Computed values

## tetragonal PtSe (P42/mmc, #131)
r2SCAN + spin-orbit coupling results
remark: The undoped crystal's own electrons and holes change the coefficient by 10 μV/K or more up to 10¹⁸ per cm³ at 300 K, up to 10¹⁹ at 600 K and up to 10²⁰ at 900 K, and the second set's often at heavier doping and lower temperature too. Those values hang on the gap, and on giving electrons and holes the same relaxation time. r2SCAN usually makes a gap too narrow. HSE06 gives these bands a gap of 1.07 eV
Seebeck coefficient along a at zero doping and T = 300 K: -26 μV/K
Seebeck coefficient along a at zero doping and T = 600 K: 13 μV/K
Seebeck coefficient along a at zero doping and T = 900 K: 12 μV/K
Seebeck coefficient along c at zero doping and T = 300 K: 240 μV/K
Seebeck coefficient along c at zero doping and T = 600 K: 108 μV/K
Seebeck coefficient along c at zero doping and T = 900 K: 48 μV/K

## tetragonal Cu2InBSe4 (I-4, #82)
r²SCAN results
αe: 0.180
polaron binding energy for electrons: 4.8 meV
polaron effective mass m*p (electron): 0.12 m₀
Fröhlich polaron coupling constant for holes: 0.521
polaron binding energy for holes: 14 meV
hole polaron effective mass: 1.0 m₀

## monoclinic Rb2NaAl3F12 (P21/m, #11)
r²SCAN results
heat of formation: -3.7 eV atom⁻¹

## double perovskite Ba2HoRuO6
HSE06 results
electronic dielectric constant: 5.03
refractive index: 2.24
Δn: 0.000
optical reflectivity at photon energies below Eg: 0.147
clamped-ion polarisability: 19.8 Å³ per formula unit

## tavorite LiFe(PO4)(OH), at 600 K
r2SCAN+U results
median mean free path of heat-carrying phonons: 12 nm
median vg of heat-carrying phonons: 3.8 km/s
median lifetime of heat-carrying phonons: 3.0 ps

## orthorhombic TlSrVO4 (P212121, #19)
r²SCAN results
remark: signs depend on the cell's orientation
e14: 0.07 C/m²
e25: 0.02 C/m²
e36: 0.16 C/m²

## hexagonal Zr5Pt3 (P63/mcm, #193)
r²SCAN results
pressure coefficient of the highest-frequency mode: 2.1 cm-1/GPa
mode gamma of the highest-energy phonon: 1.25
lowest mode Grüneisen parameter γi, excluding modes below 50 cm-1: 1.1
bulk modulus B: 156 GPa

## ThOTe (P4/nmm)
r2SCAN+rVV10 results
avg. on-site spring constant k of Th: 191 N/m
avg. on-site spring constant k of O: 118 N/m
avg. on-site spring constant k of Te: 106 N/m